DFT results

Calculations on Na incorporated on the Fe sublattice (Na_Fe) (next to 4 Fe and 4 Si) in gupeiite (Fe3Si) (on 1 of 24 sublattice sites) with r2SCAN yield a ΔE_sub of 2.7 eV.

With PBEsol, we obtain for Ga incorporated on the Ge sublattice (Ga_Ge) (site 1 of 2) in Ge3Si5 [I-42m] (on 1 of 12 sublattice sites) a ΔE_sub of 0.5 eV.

With PBEsol, we obtain for Ti incorporated on the Sc sublattice (Ti_Sc) in YScIn2N4 [P2/m] (on 1 of 4 sublattice sites) a ΔE_sub of 1.8 eV.

Calculations on Ga substituting for C in C [Fd-3m] (1 in 54) with WC (remark: doubtful: it includes the strain energy of another functional's geometry) yield a ΔE_sub of 9.1 eV.

Calculations on V substituting for Nb (site 1 of 2) in NbC [P63/mmc] (1 in 24) with optPBE-vdW (remark: doubtful: it includes the strain energy of another functional's geometry) yield a ΔE_sub of 0.7 eV.

With SCAN+rVV10, we obtain for Br incorporated on the S sublattice (Br_S) in corundum-type In2S3 (on 1 of 18 sublattice sites) (remark: doubtful: it includes the strain energy of another functional's geometry) a ΔE_sub of 0.4 eV.

Calculations on In substituting for Mg in MgRh2Al [P4/mmm] (1 in 8) with optB88-vdW (remark: doubtful: it includes the strain energy of another functional's geometry) yield a ΔE_sub of 0.0 eV.

With r2SCAN+rVV10, we obtain for N substituting for C in Ni3C [R-3c] (1 in 8) a ΔE_sub of -0.2 eV.

With r2SCAN+D3(BJ)-ATM, we obtain for I incorporated on the S sublattice (I_S) (site 1 of 6) in WVS3Se [P3m1] (on 1 of 18 sublattice sites) (remark: doubtful: it includes the strain energy of another functional's geometry) a ΔE_sub of 2.0 eV.

With PET-OMat-S (machine-learned potential), we obtain for In incorporated on the Al sublattice (In_Al) (8-fold site) in TiIr2RhAl4 [R-3m] (on 1 of 16 sublattice sites) (remark: not the ground state) a ΔE_sub of 1.7 eV.

With LDA, we obtain for Ga incorporated on the Ge sublattice (Ga_Ge) in willemite-type Zn2GeO4 (on 1 of 6 sublattice sites) (remark: doubtful: it includes the strain energy of another functional's geometry) a ΔE_sub of 1.9 eV.

Calculations on Nb incorporated on the Ti sublattice (Nb_Ti) in TiRh3In2 [P4/mmm] (on 1 of 4 sublattice sites) with SCAN+rVV10 (remark: doubtful: it includes the strain energy of another functional's geometry) yield a ΔE_sub of 1.3 eV.

Calculations on Ca incorporated on the Pt sublattice (Ca_Pt) in Pt2CuAl [P4/mmm] (on 1 of 16 sublattice sites) with r2SCAN yield a ΔE_sub of 1.9 eV.

With OFR2, we obtain for O incorporated on the C sublattice (O_C) in Si5C [Cmc2_1] (on 1 of 6 sublattice sites) (remark: doubtful: it includes the strain energy of another functional's geometry) a ΔE_sub of -2.9 eV.

Calculations on Cs incorporated on the Tl sublattice (Cs_Tl) (4-fold site) in Tl4ZrS4 [C2/m] (on 1 of 12 sublattice sites) with r2SCAN+rVV10 yield a ΔE_sub of -1.4 eV.

With N12, we obtain for Ti incorporated on the Nb sublattice (Ti_Nb) (site 3 of 4) in Ta3Nb5P8 [Amm2] (on 1 of 10 sublattice sites) a ΔE_sub of 0.0 eV.

With r2SCAN, we obtain for In incorporated on the Nb sublattice (In_Nb) (site 1 of 2) in NbRh [Pmma] (on 1 of 12 sublattice sites) a ΔE_sub of 0.3 eV.

Calculations on Cd incorporated on the Ti sublattice (Cd_Ti) in L12 TiPd3 (on 1 of 8 sublattice sites) with PET-OMAD-S (machine-learned potential) yield a ΔE_sub of 1.1 eV.

With r2SCAN, we obtain for Ce substituting for La in Mg2LaPd2 [I4/mmm] (1 in 5) a ΔE_sub of 0.7 eV.

Calculations on Sn incorporated on the Zn sublattice (Sn_Zn) in MgZnO2 [P3m1] (on 1 of 9 sublattice sites) with PBEsol yield a ΔE_sub of 1.5 eV.

Calculations on Ni incorporated on the Pt sublattice (Ni_Pt) in RuPt [P4/nmm] (on 1 of 16 sublattice sites) with PBEsol yield a ΔE_sub of 0.2 eV.

Calculations on Na substituting for Zr (14-fold site) in Zr6RuBi2 [P31m] (1 in 18) with PBEsol yield a ΔE_sub of 1.8 eV.

With r2SCAN+SOC, we obtain for Nb incorporated on the In sublattice (Nb_In) (10-fold site) in tetragonal InTe [I4/mcm] (on 1 of 16 sublattice sites) (remark: doubtful: the cell's symmetry or starting geometry may have kept it from a lower structure) a ΔE_sub of 3.3 eV.

With LDA, we obtain for Te incorporated on the Sb sublattice (Te_Sb) (site 4 of 4) in Ga5Al2Sb7 [I-4m2] (on 1 of 14 sublattice sites) (remark: doubtful: it includes the strain energy of another functional's geometry) a ΔE_sub of 0.4 eV.